DFT results

formula & symmetry & functional & result \\
\hline
cerium silicide Ce5Si3 & P6_3/mcm & r²SCAN & field gradient Vzz (Si) 1.07 ×10²¹ V/m²; field gradient's asymmetry (Si) 0.53 \\
intermetallic Ca3YGa4 & P4/mmm & r²SCAN & field gradient Vzz (Y) 3.14 ×10²¹ V/m²; field gradient's asymmetry (Y) 0.00 \\
CsTb2Ag3Te5 & Cmcm & r2SCAN+rVV10 & field gradient Vzz (Cs) 4.03 ×10²¹ V/m²; field gradient's asymmetry (Cs) 0.39; quadrupole coupling size (Cs) 0.334 MHz; highest NQR line (Cs) 0.071 MHz \\
intermetallic Y4RuRh2 & I4/mmm & r²SCAN & field gradient Vzz (Y) 10.1 ×10²¹ V/m²; field gradient's asymmetry (Y) 0.18; field gradient Vzz (Ru) 4.92 ×10²¹ V/m²; field gradient's asymmetry (Ru) 0.00; quadrupole coupling size (Ru) 54.8 MHz; highest NQR line (Ru) 16.4 MHz \\